DFT results

low-density non-crystalline InGaZnO$_4$ (mass density 5.53 g/cm³), Ga atom (bonded to 5 O; 3.61 Å from the defect) at interstitial H (charge -1; as a hydroxyl; nearest metals Zn at 2.4 Å, Zn at 2.5 Å, Zn at 2.6 Å, In at 3.3 Å and Ga at 3.4 Å) by HSE06 on r2SCAN geometries (remark: such values missed their lab check; a learned potential made the glass; it may ionize in a larger cell; metals trap two of the electrons, and in HSE06 such forms are almost never as stable as charge +1; includes a lasting rearrangement of the glass; the sign means little, as η is near 1) => quadrupole coupling C_Q of ⁷¹Ga 18.8 MHz
amorphous Si4O5N2, one HF molecule, at one cell's lowest site, centred 2.57 Å from the nearest atom of the undisturbed glass, closest contact H to O 1.63 Å by PBE0-D3(BJ) on r2SCAN+rVV10 geometries (remark: not checked against measurements; a learned potential made the glass; for the intact gas, which may also react with the glass) => solution energy (from the free gas, negative if bound) -0.47 eV
amorphous SiO$_2$ surface with 4.1 OH groups per nm², band of the antisymmetric Si-C stretch of CH3 bonded to Si (mixed with the skeletal bend at Si bonded to two C and two O; rock of CH3 bonded to Si; one mode per cell) at the reacting site after the step O-H* + O-SiMe2(NMe2)* → (O)2SiMe2* + HNMe2 (earlier: SiMe2(NMe2)2 binds at O-H and loses NMe2 as HNMe2), cell covering 1.5 square nanometres by DFT (PBEsol) (remark: not checked against measurements; one small patch, and a learned potential made the glass; the product may have lower forms) => infrared intensity (per cell, field normal to the surface) 11 km/mol
CH3C(CH3)NH adsorbed on Co/Si-terminated CoSi(100) by RPBE//rev-vdW-DF2 (remark: the same calculation in rev-vdW-DF2 missed its lab check) => adsorption energy (negative if bound) -0.63 eV, formation energy (against CH4(g), NH3(g) and H2(g)) 2.85 eV
bare Ru(0001), reaction [C4H9S]* + AlMe3 → Me* + [C4H9S]AlMe2 (AlMe3 = trimethylaluminium) at a full inhibitor layer of butanethiol (bound by BuSH → C4H9S* + ½ H2; 5.7 per nm²), 1.57 nm² cell by optB88-vdW//r2SCAN+rVV10 (remark: not checked against measurements) => reaction energy (from the separated reactants to the adsorbed products) 1.31 eV, reaction energy (from the separated reactants to the separated products) 2.15 eV
dissociation of adsorbed Si$_3$H$_8$ into adsorbed SiH$_3$SiH$_2$SiH$_2$ and H on the Ni/Si-terminated NiSi(111) surface by optB88-vdW//rev-vdW-DF2 (remark: not checked against measurements) => reaction energy (each species adsorbed separately) -1.14 eV
gaseous YFCl2⁻, doublet, anion of: dichlorofluoroyttrium by ωB97X-D3(BJ) => zero-point energy 0.089 eV
the gas-phase ion-pair formation e⁻ + TiCl4(CO) → TiCl3(CO)⁺ + Cl⁻ + e⁻ by PBE0-D3(BJ)//ωB97X-D3(BJ) (remark: not checked against measurements) => thermochemical threshold energy at 0 K 7.89 eV
gas-phase dissociative electron attachment e⁻ + SiH2(iPr) → SiH(iPr) + H⁻ by PBE0-D3(BJ)//ωB97X-D3(BJ) (remark: not checked against measurements) => thermochemical threshold energy at 0 K 2.31 eV
hydroxyl-covered monoclinic HfO$_2$($\bar{1}$11) with OH densities of 2.3 nm⁻² (terminal) and 2.3 nm⁻² (bridging), adsorbed product of the step O-HfCl3* + H2O → O-HfCl2(OH)* + HCl (earlier: HfCl4 binds at O-H and loses Cl as HCl), at a coverage of 0.76/nm² by r2SCAN on r2SCAN+rVV10 geometries (remark: the product may have lower forms) => shift of the vacuum level by the adsorbate (relative to the adsorbate-free surface) 0.59 eV
hydroxyl-terminated β-Ga$_2$O$_3$(010), 5.8 terminal OH and 5.8 bridging OH per nm², reaction O-GaMe2* + O → O-GaMe(CH2)* + OH (hydrogen abstraction by a radical; following O-H* + GaMe3 → O-GaMe2* + CH4; the grafted Ga is bonded to one O and one OH of the surface), cell cross-section 1.37 nm² parallel to the surface by rev-vdW-DF2//r2SCAN+rVV10 (remark: not checked against measurements; a spin crossing wasn't calculated; its electronic state is in doubt) => reverse barrier (from the adsorbed products) 0.66 eV, overall barrier (largest rise from any state to a later one, desorption included) 0.83 eV
wurtzite ZnO with Mg on 16.7% of the cation sites, (0001) film at +2% biaxial strain, one quasi-random Zn40Mg8O48 cell by r2SCAN+rVV10 (remark: not checked against measurements) => lattice constant a 3.296 Å, lattice constant c 5.060 Å
CHCHCCCHC/Ir(211) by optB88-vdW//rev-vdW-DF2 (remark: the same calculation in rev-vdW-DF2 missed its lab check) => formation energy (against CH4(g) and H2(g)) 6.01 eV
gaseous [InCl2(NEt2)]2 by PBE0-D3(BJ) => dipole moment 0.38 D, HOMO energy -7.86 eV, calculated HOMO-LUMO gap 6.13 eV, zero-point energy 749.2 kJ/mol, standard entropy at 298 K 687 J/(mol K), harmonic wavenumber of the strongest infrared band 372 cm-1
H$_2$ oxidative addition at the iridium center of Ir(acac)(CO)$_2$ yielding IrH$_2$(acac)(CO)$_2$ in the gas phase, acac: acetylacetonate by ωB97X-D3(BJ) => Hirshfeld charge on the Ir in the first reactant 0.09 e, H-H distance (reacting bond in the second reactant) 0.76 Å, H-H Mayer bond order (reacting bond in the second reactant) 1.00
one Ca atom on free-standing monolayer 1H-WS2 with a vacancy of one W and three of its S neighbours (cut from the upper face) by RPBE on r2SCAN+rVV10 geometries (remark: the same calculation in r2SCAN+rVV10 missed its lab check) => binding energy (at its deepest site, against the free atom, positive if bound) 3.25 eV, energy relative to the free atom (at the transition state for passing through) -2.07 eV, energy relative to an adatom on the pristine sheet (at its deepest site) -3.00 eV, energy relative to an adatom on the pristine sheet (at the transition state for passing through) -1.82 eV
BN [F$\bar{4}$3m], O incorporated on the N sublattice (ON), spin magnetic moments of 1 and 0 μB in charge states 0 and -1, respectively by r2SCAN meta-GGA (remark: one charge is never the lowest (negative U)) => mass-weighted displacement ΔQ between the charge states (0/-1) 2.01 amu^½ Å, largest displacement of an atom between the charge states (0/-1) 0.52 Å
α-Al$_2$O$_3$ (0001) (hydroxylated, bridging OH: 15.3 nm⁻²), O atom (in Cl3MoO; bonded to Mo) of the adsorbed product of the step O-H* + MoOCl4 → O-MoOCl3* + HCl, at a coverage of 0.73/nm² by r2SCAN+rVV10 (remark: the product may have lower forms) => bond length O-Mo 1.67 Å, height above the adsorbate-free surface's top heavy atom 2.3 Å
diamond cubic Si [Fd$\bar{3}$m], Ge–Si complex ($\mathrm{Ge_{Si}}$–$\mathrm{Si_{i}}$), charge +1, spin 1/2, about Cs symmetry, nucleus: Si with 6 Si at 2.41 to 2.53 Å, part of the defect and with the most spin by HSE06 hybrid DFT (remark: this charge is never the stable one) => net spin on the atom (in its Voronoi cell) 0.246 electrons, net s spin on the atom (in its PAW sphere) 0.010 electrons, net p spin on the atom (in its PAW sphere) 0.087 electrons, net d spin on the atom (in its PAW sphere) 0.006 electrons
4H-SiC, As–vacancy complex (AsSi–VC), C(h) and Si(h) sites, M = 0 μB (q = +1) and 1 μB (q = 0) by HSE06 hybrid DFT => transition level above valence band (+1/0) 2.04 eV, transition level below conduction band (+1/0) 1.10 eV
P42/nmc-phase ZrO$_2$ whose cation sites are 6.25% Cr and whose O sites are 1.56% vacant, the vacancies compensating the dopant, zero pressure, one Zr$_{30}$Cr$_2$O$_{63}$ SQS by DFT (PBEsol) (remark: not checked against measurements) => mean optical permittivity 5.62
gaseous Bi(OMe)3, name: trimethoxobismuth by binary-encounter-Bethe (BEB) theory on Hartree-Fock orbitals with an ωB97M-V threshold (remark: not checked against measurements) => total electron-impact ionization cross section at 10 eV 0.0326 Å², total electron-impact ionization cross section at 12 eV 0.347 Å², total electron-impact ionization cross section at 15 eV 1.73 Å², total electron-impact ionization cross section at 20 eV 4.96 Å², total electron-impact ionization cross section at 30 eV 10.3 Å², total electron-impact ionization cross section at 50 eV 15.2 Å²
asymmetric 92° grain boundary (1 1 1)/(-1 5 -4) in C49 ZrSi2 by r2SCAN meta-GGA (remark: a lower structure may exist) => radius of the largest interstitial hole, to the nearest nucleus 2.45 Å
gaseous CCl3Br⁻, doublet, anion of: bromotrichloromethane by ωB97X-D3(BJ) => C-Cl distance (center to ligand) 1.745 Å, C-Br distance 2.686 Å, Br-C-Cl angle 107 degrees, Cl-C-Cl angle 112 degrees
β-Si$_3$N$_4$(0001) functionalized with NH$_2$ at 6.0/nm² and NH at 6.0/nm², band of the bend of NH bonded to two Si (the 2nd highest in wavenumber of 4 such; one mode per cell) at the reacting site before the step N-HfCl3* + NH3 → N-HfCl2(NH2)* + HCl (earlier: HfCl4 binds at N-H and loses Cl as HCl), cell covering 1.5 square nanometres by r2SCAN+rVV10 (remark: such values missed their lab check in r2SCAN+rVV10) => harmonic wavenumber 1170 cm-1, harmonic wavenumber with D in place of H 1013 cm-1
(2×1)-reconstructed Si$_{0.5}$Ge$_{0.5}$(100) with each dimer atom capped by one H, GeH4 adsorbed, cell footprint 1.22 nm² by transition-state theory on optB88-vdW//r2SCAN+rVV10 (remark: not checked against measurements; one random arrangement of the alloy) => log10 of the rate constant of molecular desorption in s⁻¹ (150 °C) 12.0, log10 of the rate constant of molecular desorption in s⁻¹ (250 °C) 12.4, log10 of the rate constant of molecular desorption in s⁻¹ (350 °C) 12.6, log10 of the rate constant of molecular desorption in s⁻¹ (450 °C) 12.8
two-atom system of uncharged F and Fe in free space, lowest-energy state found, with respect to the isolated atoms by scalar-relativistic Hartree-Fock (remark: not checked against measurements) => interaction energy (0.9 Å apart) 54.21 eV, interaction energy (1 Å apart) 33.46 eV, interaction energy (1.1 Å apart) 19.47 eV, interaction energy (1.2 Å apart) 10.50 eV, interaction energy (1.3 Å apart) 4.591 eV, interaction energy (1.4 Å apart) 0.692 eV
BCl/Mo(321) by optB88-vdW//rev-vdW-DF2 (remark: the same calculation in rev-vdW-DF2 missed its lab check; some starts fell apart, so it may be short-lived) => formation energy (against BH3(g), HCl(g) and H2(g)) -2.85 eV
the reaction CHCHCCHCH* → CHCHCCH* + CH* on Cu(111) by r2SCAN+rVV10//rev-vdW-DF2 (remark: the same calculation in rev-vdW-DF2 missed its lab check) => activation barrier from the adsorbed reactant 2.21 eV
Co [P6$_3$/mmc], brittle cleavage parallel to the (0001) crystallographic plane, cleaved between atomic layers spaced 1.98 Å apart by DFT (PBEsol) => traction (at a rigid opening of 1.05 Å) 26.7 GPa, traction (at a rigid opening of 1.4 Å) 18.2 GPa, traction (at a rigid opening of 1.9 Å) 9.46 GPa, traction (at a rigid opening of 2.6 Å) 3.18 GPa, traction (at a rigid opening of 3.6 Å) 0.42 GPa
a regular As-As bond near the interface of Al2O3 on As-terminated In0.5Ga0.5As(001), 1.2 Å into the In0.5Ga0.5As from interface 1, the upper As-terminated (001) face of In0.5Ga0.5As against Al2O3, total charge 0, reaction: among the atoms of As-As + H2O, a step that breaks As-Al and O-H and forms As-H by r2SCAN meta-GGA (remark: one path at one site in one model; a more direct path may be much lower; not checked against measurements) => energy of the transition state relative to the neutral site alone and H2O in the gas 0.21 eV
Al$_2$Cu [I4/mcm], free-standing (110) slab, 3.96 nm thick,, [1$\bar{1}$$\bar{1}$] transport at 300 K, 37-atomic-layer slab with two Al-terminated surfaces, each cleaved 1.35 Å above the underlying Al layer by PBEsol on rescaled r2SCAN geometries (remark: not checked against measurements) => ballistic conductance per width (Fermi level shifted by -0.2 eV) 39.6 G₀/nm, ballistic conductance per width (Fermi level shifted by -0.1 eV) 39.7 G₀/nm, ballistic conductance per width (Fermi level shifted by +0.1 eV) 41.4 G₀/nm, ballistic conductance per width (Fermi level shifted by +0.2 eV) 39.9 G₀/nm